{"compound": "Zn_Hf defect near the interface between amorphous HfO₂ and the amorphous In₃GaZn₂O₈ beneath it", "system": "a-HfO₂ side, 2.0 Å from interface 1, site with 8 O nearest neighbors", "method": "HSE06", "remark": "one site in one model; includes a wider rearrangement of the stack; involves a charge at which the stack's own anions bond to each other; not converged with the cell's size; this method missed its lab check", "ε(0/-2) − E_VBM, a-HfO₂ [eV]": 1.97, "thermodynamic transition level (0/-2), energy below the conduction band minimum of amorphous HfO₂ [eV]": 3.58}
{"compound": "α-cristobalite SiO2(101) with 4.9 single silanols per nm²", "system": "band of the skeletal bend at C bonded to O and Ru (mixed with the skeletal bend at Ru bonded to seven C and O; skeletal bend at CH bonded to two C and Ru; the highest in wavenumber of 3 such; 2 modes per cell) at the reacting site before the step O-Ru(C5H5)(CO)2* + H2O → O-Ru(OH)(CO)2* + CpH (earlier: RuCpEt(CO)2 binds at O-H and loses Et as C2H6), 1.6 nm² cell", "method": "rev-vdW-DF2", "remark": "such values missed their lab check in r2SCAN+rVV10", "ω_harm (intensity-weighted mean) [cm-1]": 559}
{"compound": "zinc-blende GaAs", "space_group": "F-43m", "system": "Zn on Ga's site next to a vacancy of As, net spin 0 μB at charge 0 and 1 μB at charge -1, in a metastable form at charge 0", "method": "DD-r²SCAN", "remark": "one charge is never the lowest (negative U); such barriers missed their lab check, and real ones can be far lower", "classical thermal barrier for electron capture from the 1D configuration-coordinate model, starting charge state 0 [eV]": 0.02, "Marcus electron-capture barrier, q = 0 [eV]": 0.01}
{"compound": "wurtzite AlN", "space_group": "P63mc", "system": "Mg on Al's site next to Zr on Al's site, charge +1, spin 1/2, about Cs symmetry, nucleus: N with 4 Al at 1.89 Å, 2.89 Å from the atom with the most spin, mean of 2 alike", "method": "r²SCAN on HSE06 geometries", "¹⁴N NQCC [MHz]": 0.41, "atomic spin population (Voronoi partitioning) [electrons]": 0.066}
{"compound": "hafnium(IV) oxide", "space_group": "Pca2₁", "system": "complex of a La substitutional on Hf and a vacancy on the O sublattice, charge 0, spin 1/2, on the O site with 3 Hf at a mean 2.10 Å, about C1 symmetry, nucleus: O with 4 Hf at 2.09 to 2.32 Å, 2.2 Å from the atom with the most spin", "method": "PBEsol on HSE06 geometries", "remark": "the electron may be partly the host's own", "isotropic ¹⁷O HFCC [MHz]": -15.4, "A_dip(¹⁷O) (A∥ = A_iso + 2A_dip) [MHz]": -5.05, "oxygen-17 quadrupole coupling constant (QCC) [MHz]": -0.89, "atomic spin population (Voronoi partitioning) [electrons]": 0.081}
{"compound": "4H-carborundum", "system": "Ni substitutional on Si, 4H, Si(h) site, charge state -2, 2 unpaired electrons", "method": "r²SCAN + T-matrix", "remark": "not checked against measurements; the defect's scattering is probably a little low; a charged defect's resonance can depend on the cell's size; leaves out scattering by the defect's spin or reorientation", "lowest resonance frequency in phonon scattering from the phase shifts, including broad resonances [THz]": 5.1}
{"compound": "silicon at the coincidence-lattice interface between the (0001) face of Ru and the (001) face of TiN", "system": "1 solute per 1.01 nm², 16:11 surface unit cell match, twist angle 4.3°, TiN strain 3.1% and -0.2%", "method": "PBEsol", "remark": "not checked against measurements; an idealized interface, with no sites tried inside the TiN", "segregation energy at the most stable site, relative to a substitutional site in bulk Ru (negative = favorable segregation) [eV]": -1.26}
{"compound": "reaction Ru(Me-amd)* → Ru* + Me-amd* on Al/Ru-terminated RuAl(110)", "system": "Me-amd: N,N'-dimethylacetamidinate", "method": "harmonic transition-state theory on rev-vdW-DF2", "remark": "this method missed its lab check on barriers", "log10(k_1/s⁻¹), forward step, T = 200 °C": 4.2, "log10(k_1/s⁻¹), forward step, T = 300 °C": 5.4, "log10(k_1/s⁻¹), forward step, T = 400 °C": 6.3, "log10 of the reverse rate constant in s⁻¹ at 300 °C, per site at unit coverages": 7.9}
{"compound": "clean InAs(001)-(2×4)β2", "system": "reaction PH3(g) → PH2* + H* (dissociative adsorption; PH2 goes to the In atom and H to the As atom) at a threefold atom at the trench's edge and the dimer atom that it bears (bare In and bare As), slab model with a 2.96 nm² lateral cell", "method": "transition-state theory on HSE06-D3(BJ)//r²SCAN+rVV10", "remark": "r2SCAN+rVV10 missed its lab check on barriers", "log₁₀ of the rate of crossing the barrier from the gas, per free site, in s⁻¹, at p = 1 Torr and T = 400 °C": -0.8, "log₁₀ of the rate of crossing the barrier from the gas, per free site, in s⁻¹, at p = 1 Torr and T = 550 °C": -0.1, "log₁₀ of the rate of crossing the barrier from the gas, per free site, in s⁻¹, at p = 1 Torr and T = 700 °C": 0.4, "log10(k/s⁻¹) from the adsorbed state at 400 °C": 3.3, "log10(k/s⁻¹) from the adsorbed state at 550 °C": 4.9, "log10(k/s⁻¹) from the adsorbed state at 700 °C": 6.0}
{"compound": "an O vacancy in amorphous In-Ti oxide (In:Ti = 5:1)", "system": "mean over 3 sites with 4 In around the O site", "method": "HSE06", "remark": "a learned potential made the glass; not checked against measurements; the RPA puts such levels lower in energy; single trapped electrons weren't searched, and may be lower in hybrids; leaves out sites that trap nothing; some of its traps are shallow in r2SCAN, and may ionise in a larger cell", "trap depth of ε(+2/0) below the CBM, no hop between the two charge states [eV]": -0.14}
{"compound": "amorphous InZnO_x (In/Zn = 1/2)", "system": "O atom (bonded to 1 In and 3 Zn; 2.54 Å from the defect) at an O vacancy holding one H (charge -1; as H on metal; the missing O was bonded to 4 Zn; nearest metals Zn at 1.6 Å, Zn at 1.6 Å, Zn at 1.8 Å, Zn at 2.1 Å and Zn at 3.3 Å)", "method": "LAK on r²SCAN geometries", "remark": "such values missed their lab check; a learned potential made the glass; it may ionize in a larger cell; metals trap two of the electrons, and in HSE06 such forms are almost never as stable as charge +1", "¹⁷O quadrupolar coupling constant C_Q [MHz]": 1.97}
{"compound": "interstitially incorporated C close to where the Al₂O₃ film meets the 4H-SiC(0001) substrate", "system": "d = 3.1 Å into a-Al₂O₃, interface 1 (4H-SiC Si face, (0001)), 1Al+2O bonded at charge +2, 4Al bonded at charge -4", "method": "r2SCAN", "remark": "one site in one model; includes a wider rearrangement of the stack; the defect moves or rebonds away from this site; its depth differs with its charge; the same calculation in HSE06 missed its lab check", "(0/-3) charge transition level above the VBM of 4H-SiC [eV]": 1.24}